At the r²SCAN level, intermetallic YCo6Sn6 (space group Immm, #71) shows an electrons per atom (filled shells, Y 4d) of 2.5, a band centre from the Fermi level (filled shells, Y 4d) of -3.22 eV, an electrons per atom (filled shells, Co 3d) of 7.9, a band centre from the Fermi level (filled shells, Co 3d) of -2.24 eV, an electrons per atom (filled shells, Sn 5s) of 1.4 and a band centre from the Fermi level (filled shells, Sn 5s) of -8.15 eV.